With DFT (r2SCAN), we obtain for Ti3Si4C7 (R3m) (under biaxial strain of +2% in the (10-10) plane, other dimensions fixed) (remark: without LO-TO splitting) a maximum zone-center phonon frequency (no LO-TO splitting) of 826 cm^-1.

Calculations on TiIrZnCu (F-43m) with PET-OMAD-S (machine-learned potential) (remark: without LO-TO splitting) yield a maximum zone-center phonon frequency (no LO-TO splitting) of 262 cm^-1.

With DFT-PBEsol, we obtain for CoNi7 (Fm-3m) (remark: without LO-TO splitting) a maximum zone-center phonon frequency (no LO-TO splitting) of 311 cm^-1.

Calculations on GeSe2 (I4/mcm) (at the lattice parameters of PbSe2) with SevenNet-l3i5 (machine-learned potential) (remark: without LO-TO splitting) yield a maximum zone-center phonon frequency (no LO-TO splitting) of 243 cm^-1.

With DFT (r2SCAN), we obtain for Cd3ZnSTe3 (R3m) (remark: without LO-TO splitting) a maximum zone-center phonon frequency (no LO-TO splitting) of 269 cm^-1.

With DFT (r2SCAN), we obtain for Rb2TaSI5 (I4mm) (remark: without LO-TO splitting) a maximum zone-center phonon frequency (no LO-TO splitting) of 482 cm^-1.

Calculations on Pb2TeBr2 (R-3m) with DFT (LDA) (remark: without LO-TO splitting) yield a maximum zone-center phonon frequency (no LO-TO splitting) of 134 cm^-1.

Calculations on K6O2Te (P-31m) (on the lattice of K6O2Se) with DFT (r2SCAN) (remark: without LO-TO splitting) yield a maximum zone-center phonon frequency (no LO-TO splitting) of 328 cm^-1.

With DFT (r2SCAN), we obtain for AuCuIn2Te4 (I-42m) (at the lattice parameters of AgCuIn2Te4) (remark: without LO-TO splitting) a maximum zone-center phonon frequency (no LO-TO splitting) of 170 cm^-1.

With DFT (r2SCAN), we obtain for KPN2 (Fd-3m) (at the lattice parameters of RbPN2) (remark: without LO-TO splitting) a maximum zone-center phonon frequency (no LO-TO splitting) of 1289 cm^-1.

With MACE-MPA-0 (machine-learned potential), we obtain for Sr2PtPd3 (R-3m) (remark: without LO-TO splitting) a maximum zone-center phonon frequency (no LO-TO splitting) of 190 cm^-1.

Calculations on CsRbHCl (R3m) (under biaxial strain of +1.6% in the (0001) plane, other dimensions fixed) with PET-OMat-S (machine-learned potential) (remark: without LO-TO splitting) yield a maximum zone-center phonon frequency (no LO-TO splitting) of 462 cm^-1.